[PET-OMat-S (machine-learned potential)] NiZnSn2 [P-3m1, no. 164]: lowest zone-center optical phonon frequency (negative if imaginary) = 98.73 1/cm